{"compound": "Ge3≡Ge• dangling bond near the GeO2/Ge(001) interface", "system": "1.5 Å into the Ge from interface 2, total charge 0, reaction: Ge-H + H2O → Ge-OH + H2", "method": "r²SCAN+rVV10", "remark": "one path at one site in one model; not checked against measurements", "energy of the initial state with respect to a lone neutral passivated site and a free H2O molecule [eV]": -0.41, "transition-state energy E_TS referenced to the isolated neutral passivated dangling bond and H2O(g) [eV]": 1.43}
{"compound": "near-interface Si dangling bond (back bonds: 2 Si, 1 O) in HfO2 on Si(001)", "system": "0.6 Å into the Si from interface 2, the lower (001) face of Si against HfO2, total charge 0, reaction: among the atoms of Si-F + H2O, a step that breaks Si-F, Hf-O, O-Hf, Hf-O and O-H and forms Si-O, O-Hf, O-H, Hf-F and Hf-O", "method": "r²SCAN+rVV10", "remark": "one path at one site in one model; an end point may not be fully relaxed; not checked against measurements", "energy of the initial state with respect to a lone neutral passivated site and a free H2O molecule [eV]": -1.30}
{"compound": "a Si dangling bond (backed by one Ge, one O and one Si) near the interface of HfO2/SiO2 on Si0.5Ge0.5(001) strained to Si", "system": "0.4 Å into the Si0.5Ge0.5 from interface 4, the lower (001) face of Si0.5Ge0.5 against SiO2, total charge 0, reaction: Si-H + H2O → Si-OH + H2", "method": "r²SCAN+rVV10", "remark": "one path at one site in one model; not checked against measurements", "energy of the initial state with respect to a lone neutral passivated site and a free H2O molecule [eV]": -1.58, "transition-state energy E_TS referenced to the isolated neutral passivated dangling bond and H2O(g) [eV]": 0.83}
{"compound": "Si3≡Si• dangling bond near the HfSiO4/Si(001) interface", "system": "0.5 Å into the Si from interface 2, the lower (001) face of Si against HfSiO4, total charge 0, reaction: Si-F + H2O → Si-OH + HF", "method": "r2SCAN", "remark": "one path at one site in one model; an end point may not be fully relaxed; not checked against measurements", "energy of the initial state with respect to a lone neutral passivated site and a free H2O molecule [eV]": -0.14, "transition-state energy E_TS referenced to the isolated neutral passivated dangling bond and H2O(g) [eV]": 0.44, "final-state energy minus the summed energies of the separate neutral passivated site and gas-phase H2O molecule [eV]": -0.17}
{"compound": "dangling orbital on indium coordinated by two P and one O in the vicinity of the interface that Al2O3 forms with the In-terminated (001) surface of InP", "system": "0.4 Å into the InP from interface 2, the lower cation-terminated (001) face of InP against Al2O3, total charge 0, reaction: In-H + H2O → In-OH + H2", "method": "RPBE", "remark": "one path at one site in one model; an end point may not be fully relaxed; the path dips below its start; not checked against measurements", "energy of the initial state with respect to a lone neutral passivated site and a free H2O molecule [eV]": 0.22}